DFT results

BaIn2O4 (P21/c), interstitial C by the study of a defect in DD-RSH-CAM (with r2SCAN's lattice and size correction) => donor level below the CBM (DD-RSH-CAM) 0.12 eV, defect acceptor ionization energy E_A − E_V from DD-RSH-CAM 3.79 eV, depth of the deepest CTL from the closest band edge (DD-RSH-CAM functional) 0.77 eV
AgZnGaTe3 (Cm, no. 8), In in an interstitial position by the study of a defect in DD-RSH-CAM (with r2SCAN+rVV10's lattice and size correction) => donor level below the CBM (DD-RSH-CAM) 0.19 eV, defect acceptor ionization energy E_A − E_V from DD-RSH-CAM 1.10 eV, depth of the deepest CTL from the closest band edge (DD-RSH-CAM functional) 0.19 eV
keatite (silicon dioxide), Ga substitutional on Si by the study of a defect in DD-RSH-CAM (with r2SCAN's lattice and size correction) => donor level below the CBM (DD-RSH-CAM) 8.40 eV, defect acceptor ionization energy E_A − E_V from DD-RSH-CAM 3.96 eV, depth of the deepest CTL from the closest band edge (DD-RSH-CAM functional) 3.96 eV
SrBi2O4 (C2/m), Sn on Bi's site by the study of a defect in DD-RSH-CAM (with r2SCAN+rVV10's lattice and size correction) => donor level below the CBM (DD-RSH-CAM) 2.09 eV, defect acceptor ionization energy E_A − E_V from DD-RSH-CAM 2.72 eV, depth of the deepest CTL from the closest band edge (DD-RSH-CAM functional) 2.09 eV
tin monotelluride (SnTe) (Pnma, no. 62), Ge in an interstitial position by the study of a defect in DD-RSH-CAM (with r2SCAN+rVV10's lattice and size correction) => donor level below the CBM (DD-RSH-CAM) 0.01 eV, depth of the deepest CTL from the closest band edge (DD-RSH-CAM functional) 0.13 eV
LaV3O9 (P21/m, no. 11), Ti substitutional on vanadium by the study of a defect in DD-RSH-CAM (with r2SCAN's lattice and size correction) => donor level below the CBM (DD-RSH-CAM) 3.77 eV, defect acceptor ionization energy E_A − E_V from DD-RSH-CAM 2.80 eV, depth of the deepest CTL from the closest band edge (DD-RSH-CAM functional) 2.80 eV
zinc-blende indium(III) phosphide (F-43m, no. 216), As substitutional on In by the study of a defect in DD-RSH-CAM (with r2SCAN+rVV10's lattice and size correction) => donor level below the CBM (DD-RSH-CAM) 0.44 eV, depth of the deepest CTL from the closest band edge (DD-RSH-CAM functional) 0.72 eV
ZnAl4S7 (Pmn21, no. 31), native Zn interstitial by the study of a defect in DD-RSH-CAM (on r2SCAN+rVV10's structures) => donor level below the CBM (DD-RSH-CAM) 2.92 eV, depth of the deepest CTL from the closest band edge (DD-RSH-CAM functional) 2.27 eV
ordered In1.5Ga0.5O3 (Ia-3, no. 206), H in an interstitial position by a hydrogen-like model (on r2SCAN's band mass) (remark: a hydrogen-like estimate) => donor level below the CBM (DD-RSH-CAM) 0.02 eV, depth of the deepest CTL from the closest band edge (DD-RSH-CAM functional) 0.02 eV
beta-thallium tellurite, N in an interstitial position by the study of a defect in DD-RSH-CAM (with r2SCAN+rVV10's lattice and size correction) => donor level below the CBM (DD-RSH-CAM) 1.99 eV, defect acceptor ionization energy E_A − E_V from DD-RSH-CAM 2.27 eV
KSO2Br (Pmmn), Al on S's site by the study of a defect in DD-RSH-CAM (with r2SCAN+rVV10's lattice and size correction) => donor level below the CBM (DD-RSH-CAM) 2.39 eV, defect acceptor ionization energy E_A − E_V from DD-RSH-CAM 2.02 eV, depth of the deepest CTL from the closest band edge (DD-RSH-CAM functional) 2.02 eV
InGeSe3 (P-31m, no. 162), native Se interstitial by the study of a defect in DD-RSH-CAM (with r2SCAN+rVV10's lattice and size correction) => donor level below the CBM (DD-RSH-CAM) 0.87 eV, depth of the deepest CTL from the closest band edge (DD-RSH-CAM functional) 0.77 eV
In3AsP2 (Cc, no. 9), Bi substitutional on In by the study of a defect in DD-RSH-CAM (with r2SCAN+rVV10's lattice and size correction) => donor level below the CBM (DD-RSH-CAM) 0.34 eV, depth of the deepest CTL from the closest band edge (DD-RSH-CAM functional) 0.34 eV
SnNbO4 (Cm), Zr on Nb's site by the study of a defect in DD-RSH-CAM (with r2SCAN's lattice and size correction) => donor level below the CBM (DD-RSH-CAM) 1.20 eV, defect acceptor ionization energy E_A − E_V from DD-RSH-CAM 1.37 eV, depth of the deepest CTL from the closest band edge (DD-RSH-CAM functional) 1.20 eV
4H-silicon carbide (P63mc, no. 186), F in an interstitial position by the study of a defect in DD-RSH-CAM (with r2SCAN's lattice and size correction) => donor level below the CBM (DD-RSH-CAM) 2.24 eV, defect acceptor ionization energy E_A − E_V from DD-RSH-CAM 1.12 eV, depth of the deepest CTL from the closest band edge (DD-RSH-CAM functional) 1.12 eV
barium pentatitanate (BaTi5O11) (P21/c, no. 14), Cr substitutional on Ti by the study of a defect in DD-RSH-CAM (with r2SCAN's lattice and size correction) => donor level below the CBM (DD-RSH-CAM) 4.16 eV, defect acceptor ionization energy E_A − E_V from DD-RSH-CAM 1.99 eV, depth of the deepest CTL from the closest band edge (DD-RSH-CAM functional) 1.99 eV
Mg2ZnSeS2 (Cmc21), interstitial Cd by the study of a defect in DD-RSH-CAM (with r2SCAN's lattice and size correction) => donor level below the CBM (DD-RSH-CAM) 1.38 eV, depth of the deepest CTL from the closest band edge (DD-RSH-CAM functional) 1.65 eV
MgHgSn2As4 (I-4), interstitial Ge by a hydrogen-like model (on r2SCAN+rVV10's band mass) (remark: a hydrogen-like estimate) => donor level below the CBM (DD-RSH-CAM) 0.00 eV, depth of the deepest CTL from the closest band edge (DD-RSH-CAM functional) 0.01 eV
Mg5ZnO6 (C2/m), interstitial Zn by the study of a defect in DD-RSH-CAM (on r2SCAN's structures) => donor level below the CBM (DD-RSH-CAM) 1.47 eV, depth of the deepest CTL from the closest band edge (DD-RSH-CAM functional) 2.22 eV
ordered Mg0.5Cd0.5SiP2 (I-4, no. 82), H in an interstitial position by the study of a defect in DD-RSH-CAM (with r2SCAN's lattice and size correction) => donor level below the CBM (DD-RSH-CAM) 0.54 eV, defect acceptor ionization energy E_A − E_V from DD-RSH-CAM 1.67 eV, depth of the deepest CTL from the closest band edge (DD-RSH-CAM functional) 0.54 eV, DD-RSH-CAM formation energy of H_i⁺ at the VBM referenced to H2 gas 0.23 eV
Ag3InGa2Se6 (I-4, no. 82), P in an interstitial position by the study of a defect in DD-RSH-CAM (with r2SCAN+rVV10's lattice and size correction) => donor level below the CBM (DD-RSH-CAM) 0.97 eV, defect acceptor ionization energy E_A − E_V from DD-RSH-CAM 1.06 eV, depth of the deepest CTL from the closest band edge (DD-RSH-CAM functional) 0.79 eV
cristobalite-like germanium diselenide (I-42d, no. 122), C in an interstitial position by the study of a defect in DD-RSH-CAM (with r2SCAN+rVV10's lattice and size correction) => donor level below the CBM (DD-RSH-CAM) 2.23 eV, defect acceptor ionization energy E_A − E_V from DD-RSH-CAM 2.27 eV, depth of the deepest CTL from the closest band edge (DD-RSH-CAM functional) 0.77 eV
Ag3AsS4 (Pmn21), interstitial Mg by the study of a defect in DD-RSH-CAM (with r2SCAN's lattice and size correction) => donor level below the CBM (DD-RSH-CAM) 0.87 eV, depth of the deepest CTL from the closest band edge (DD-RSH-CAM functional) 0.87 eV
alpha-Si3N4 (P31c), Mn on Si's site by the study of a defect in DD-RSH-CAM (with r2SCAN's lattice and size correction) => donor level below the CBM (DD-RSH-CAM) 6.53 eV, defect acceptor ionization energy E_A − E_V from DD-RSH-CAM 1.69 eV, depth of the deepest CTL from the closest band edge (DD-RSH-CAM functional) 3.42 eV
zinc-blende gallium(III) arsenide, Mg in an interstitial position by a hydrogen-like model (on r2SCAN's band mass) (remark: a hydrogen-like estimate) => donor level below the CBM (DD-RSH-CAM) 0.01 eV, depth of the deepest CTL from the closest band edge (DD-RSH-CAM functional) 0.02 eV
β-cadmium diphosphide, Na in an interstitial position by a hydrogen-like model (on r2SCAN's band mass) (remark: a hydrogen-like estimate) => donor level below the CBM (DD-RSH-CAM) 0.06 eV, depth of the deepest CTL from the closest band edge (DD-RSH-CAM functional) 0.06 eV
Cd2ZnSe3 (Imm2), interstitial Pd by the study of a defect in DD-RSH-CAM (with r2SCAN+rVV10's lattice and size correction) => donor level below the CBM (DD-RSH-CAM) 1.11 eV, depth of the deepest CTL from the closest band edge (DD-RSH-CAM functional) 1.11 eV
ordered Hg0.5Cd0.25Zn0.25S (I-42m, no. 121), C in an interstitial position by the study of a defect in DD-RSH-CAM (with r2SCAN's lattice and size correction) => donor level below the CBM (DD-RSH-CAM) 0.08 eV
BiAlS3 (Ama2, no. 40), Mg in an interstitial position by the study of a defect in DD-RSH-CAM (with r2SCAN+rVV10's lattice and size correction) => donor level below the CBM (DD-RSH-CAM) 0.83 eV, defect acceptor ionization energy E_A − E_V from DD-RSH-CAM 2.20 eV, depth of the deepest CTL from the closest band edge (DD-RSH-CAM functional) 0.83 eV
Al2SbAs (P-4m2), interstitial Zn by the study of a defect in DD-RSH-CAM (on r2SCAN+rVV10's structures) => donor level below the CBM (DD-RSH-CAM) 0.34 eV, depth of the deepest CTL from the closest band edge (DD-RSH-CAM functional) 0.61 eV
ordered Mg0.25Cd0.75S (P-43m, no. 215), Li substitutional on Mg by the study of a defect in DD-RSH-CAM (in r2SCAN+rVV10's lattice) => donor level below the CBM (DD-RSH-CAM) 2.34 eV, defect acceptor ionization energy E_A − E_V from DD-RSH-CAM 1.03 eV, depth of the deepest CTL from the closest band edge (DD-RSH-CAM functional) 1.03 eV
As2Te2Se (R-3m), interstitial H by the study of a defect in DD-RSH-CAM (with r2SCAN+rVV10's lattice and size correction) => donor level below the CBM (DD-RSH-CAM) 0.24 eV, defect acceptor ionization energy E_A − E_V from DD-RSH-CAM 0.36 eV, depth of the deepest CTL from the closest band edge (DD-RSH-CAM functional) 0.24 eV, DD-RSH-CAM formation energy of H_i⁺ at the VBM referenced to H2 gas 1.15 eV